First-principles data

crystal  space group  system  method  remark  result
Fd-3m diamond doped to a level of 5.5×10²¹/cm³ by replacing 3.12% of its C with Si  -  periodic charge-neutral doping, pristine r2SCAN lattice constants, SOC not included  r2SCAN meta-GGA  the same calculation in HSE06 missed its lab check  computed change in E<sub>g</sub> with doping (host-like valence edge to host-like conduction edge) -0.291 eV
the aqueous conversion of [VO(C4H4O6)(OH)(H2O)2] (distorted octahedral, singlet, ligand bound by 1 alcohol O and 1 carboxyl O, protonated at alcohol O and carboxyl O) to [VO(C4H5O6)(OH)2] (tetrahedral, singlet, ligand bound by 1 alcohol O, protonated at alcohol O and carboxyl O ×2)  -  balanced by liquid water; ligand, in any protonation state: L-tartrate  ωB97M-V/SMD//B3LYP-D4 with no outer waters  not checked against measurements  standard-state Gibbs free energy change (25 °C) -5.8 kJ mol⁻¹
amorphous In-Zn mixed oxide with a molar In-to-Zn ratio of 2:1  -  O atom (bonded to 4 Zn; 2.84 Å from the defect) at an O vacancy holding one H (charge +1; as H on metal; the missing O was bonded to 3 In and 1 Zn; nearest metals In at 2.0 Å, Zn at 2.2 Å, In at 2.2 Å, In at 2.7 Å and Zn at 3.3 Å)  r2SCAN meta-GGA  such values missed their lab check; a learned potential made the glass  ¹⁷O quadrupole coupling constant (C_Q) 2.39 MHz; quadrupolar asymmetry 0.35
anatase TiO<sub>2</sub>:La,Cl (1 La replacing Ti, 1 Cl replacing O, 16-formula-unit cell)  -  lowest-energy config. found, stress σ = 0, s.g. P1, ideal anatase axes a ≤ b  r2SCAN+rVV10  this method missed its lab check; the cell is polar, so this may be a frozen ferroelectric's response  soft TO mode frequency for E ∥ a 264 1/cm; soft TO mode frequency for E ∥ b 90 1/cm; polar soft-mode frequency ω<sub>SM</sub> along c 421 1/cm; soft-mode share of the a-axis lattice permittivity 0.13; soft-mode dielectric strength normalised to the sum over all polar phonons (E ∥ b) 0.08; Δε<sub>soft</sub>/ε<sub>ion</sub> along c 0.09
SiHCl<sub>3</sub>* dissociation into SiCl<sub>3</sub>* and H* on Si-terminated Mo<sub>3</sub>Si(110) with 8.9 preadsorbed C atoms per nm²  -  in-plane cell area 1.35 nm²  harmonic transition-state theory on rev-vdW-DF2  this method missed its lab check on clean surfaces' barriers; the surface itself rearranges; may include a further rebuilding of the surface; any barrier to entering the layer is left out  log₁₀ of the reaction probability per gas-surface collision at 300 °C, without blocking by the layer -4.6
missing Si atom close to the Al<sub>2</sub>O<sub>3</sub>/Si(001) heterointerface  -  4.6 Å inside the Si from Si/Al<sub>2</sub>O<sub>3</sub> interface 1 (top (001) face of Si), site with 4 bonds to Si  HISS  one site in one model; shallow levels aren't counted; the defect moves or rebonds away from this site; a nearby site is lower; a lower state of another sort isn't counted; includes a wider rearrangement of the stack  stable charge state at the Si VBM 1 e; q at E<sub>F</sub> = E<sub>CBM</sub> of Si -2 e
beta-Ga<sub>2</sub>O<sub>3</sub>  -  (Li<sub>Ga</sub> + Zr<sub>Ga</sub>) complex, lowest-energy configuration for each charge state  r2SCAN meta-GGA  the supercell may bias an open shell's anisotropy; not checked against measurements  lowest principal value of the force dipole tensor at defect charge q = 0 (positive when it dilates the crystal) 4.1 eV; intermediate principal elastic dipole component, charge 0 (sign convention: positive = expansive) 11.0 eV; maximum eigenvalue of the elastic dipole tensor P<sub>ij</sub> for q = 0 (positive = expansive) 11.3 eV
Ge<sub>4</sub>SeS<sub>3</sub>  P-1  point defect C<sub>i</sub>, ordered alloy  HSE06 hybrid DFT  -  nearest-neighbour distance d<sub>NN</sub> of C (neighbour: S), charge +2 1.78 Å; nearest-neighbour distance d<sub>NN</sub> of C (neighbour: S), charge +1 1.76 Å; nearest-neighbour distance d<sub>NN</sub> of C (neighbour: S), charge 0 1.77 Å; nearest-neighbour distance d<sub>NN</sub> of C (neighbour: S), charge -2 1.75 Å